{"formula": "NiSi2(111) on top of Mg3Sb2(0001)", "xc": "r2SCAN+rVV10", "remark": "this method failed a lab check: work of separation", "work of separation (WoS) [J m⁻²]": 1.30}
{"formula": "Pnnm RuAs2(101) on P4/nmm PrSF(001)", "xc": "r2SCAN+rVV10", "work of separation (WoS) [J m⁻²]": 0.96, "shortest nearest-neighbour distance across the interface [Å]": 2.39, "interface dipole potential [eV]": 0.05}
{"formula": "Fm-3m Co2MnSi(110) on Pm-3m BaSnO3(110)", "xc": "r2SCAN+rVV10", "remark": "this method failed a lab check: work of separation", "work of separation (WoS) [J m⁻²]": 1.73}
{"formula": "Au(111) on top of NbB(001)", "xc": "r2SCAN+rVV10", "work of separation (WoS) [J m⁻²]": 2.91, "shortest nearest-neighbour distance across the interface [Å]": 2.21, "ΔΦ (film relative to the substrate) [eV]": 1.74}
{"formula": "Pd(111)–rhombohedral perovskite-structured LaAlO3(10−14) interface", "xc": "r2SCAN+rVV10", "remark": "this method failed a lab check: a work of adhesion's change between two substrates", "interfacial cleavage energy [J m⁻²]": 1.36, "work of adhesion (limited to the metal's work of cohesion) [J m⁻²]": 1.36, "equilibrium contact angle [°]": 106}
{"formula": "Pnma MoO3(100) on R-3m LaCuO2(01-12)", "xc": "r2SCAN+rVV10", "work of separation (WoS) [J m⁻²]": 0.58, "shortest nearest-neighbour distance across the interface [Å]": 2.53, "interface dipole potential [eV]": 1.95}
{"formula": "HfMo2(100) on top of Ta(100)", "xc": "r2SCAN+rVV10", "work of separation (WoS) [J m⁻²]": 5.25, "shortest nearest-neighbour distance across the interface [Å]": 2.50, "ΔΦ (film relative to the substrate) [eV]": -0.15}
{"formula": "TaRu(101) on top of GaP(110)", "xc": "r2SCAN+rVV10", "remark": "this method failed a lab check: work of separation", "work of separation (WoS) [J m⁻²]": 2.78}
{"formula": "Cr2AlC(0001) on top of Ge3N4(10-10)", "xc": "r2SCAN+rVV10", "remark": "this method failed a lab check: work of separation", "work of separation (WoS) [J m⁻²]": 3.07}
{"formula": "P4/mcc NbTe4(100) on I4/mmm WSi2(001)", "xc": "r2SCAN+rVV10", "work of separation (WoS) [J m⁻²]": 0.93, "shortest nearest-neighbour distance across the interface [Å]": 2.55, "ΔΦ (film relative to the substrate) [eV]": 0.06}
{"formula": "RuIn3(101) on top of RbAu(110)", "xc": "r2SCAN+rVV10", "work of separation (WoS) [J m⁻²]": 1.19, "shortest nearest-neighbour distance across the interface [Å]": 2.70, "interface dipole potential [eV]": 1.98}
{"formula": "RuAl(110)–rock salt-structured LiF(110) interface", "xc": "r2SCAN+rVV10", "remark": "this method failed a lab check: a work of adhesion's change between two substrates", "interfacial cleavage energy [J m⁻²]": 0.68, "work of adhesion (limited to the metal's work of cohesion) [J m⁻²]": 0.68, "equilibrium contact angle [°]": 138}
{"formula": "P4/mmm NbRu(101) on Pm-3m SrTiO3(110)", "xc": "r2SCAN+rVV10", "remark": "this method failed a lab check: work of separation", "work of separation (WoS) [J m⁻²]": 2.44}
{"formula": "Pnma CaMnO3(010) on P21 HfZrO4(001) [ferroelectric hafnia (100)]", "xc": "r2SCAN+rVV10", "work of separation (WoS) [J m⁻²]": 2.52, "shortest nearest-neighbour distance across the interface [Å]": 1.91, "interface dipole potential [eV]": 1.16}
{"formula": "cubic NbN(100) on top of HfPdSn(100)", "xc": "r2SCAN+rVV10", "remark": "this method failed a lab check: work of separation", "work of separation (WoS) [J m⁻²]": 1.78}
{"formula": "Pt(111) on OsO2(110) (rutile structure)", "xc": "r2SCAN+rVV10", "interfacial cleavage energy [J m⁻²]": 2.01, "work of adhesion (limited to the metal's work of cohesion) [J m⁻²]": 2.01, "equilibrium contact angle [°]": 93, "interfacial spacing d [Å]": 1.76}
{"formula": "α-W(110) on top of rhombohedral MoS2(0001)", "xc": "r2SCAN+rVV10", "remark": "this method failed a lab check: work of separation", "work of separation (WoS) [J m⁻²]": 1.59}
{"formula": "W(110)–W5Si3-structured W5Si3(101) interface", "xc": "r2SCAN+rVV10", "interfacial cleavage energy [J m⁻²]": 5.12, "work of adhesion (limited to the metal's work of cohesion) [J m⁻²]": 5.12, "equilibrium contact angle [°]": 72, "interfacial spacing d [Å]": 1.97}
{"formula": "Zn(0001)–FeB-structured HfSi(111) interface", "xc": "r2SCAN+rVV10", "interfacial cleavage energy [J m⁻²]": 2.05, "equilibrium contact angle [°]": 0, "interfacial spacing d [Å]": 1.57}
{"formula": "monoclinic MoO2(010) on top of Ge(100)", "xc": "r2SCAN+rVV10", "remark": "this method failed a lab check: work of separation", "work of separation (WoS) [J m⁻²]": 1.32}
{"formula": "LaPb3(110) on top of BaNb4O6(001)", "xc": "r2SCAN+rVV10", "work of separation (WoS) [J m⁻²]": 1.51, "shortest nearest-neighbour distance across the interface [Å]": 2.46, "ΔΦ (film relative to the substrate) [eV]": 0.14}
{"formula": "Fm-3m LaP(100) on I-42d AgAlTe2(101)", "xc": "r2SCAN+rVV10", "work of separation (WoS) [J m⁻²]": 0.71, "shortest nearest-neighbour distance across the interface [Å]": 2.41, "interface dipole potential [eV]": -0.90}
{"formula": "DyH2(111) on top of YNbO4(22-1)", "xc": "r2SCAN+rVV10", "remark": "this method failed a lab check: work of separation", "work of separation (WoS) [J m⁻²]": 1.91}
{"formula": "P213 CoSi(100) on Ia-3 Lu2O3(100)", "xc": "r2SCAN+rVV10", "remark": "this method failed a lab check: work of separation", "work of separation (WoS) [J m⁻²]": 1.51}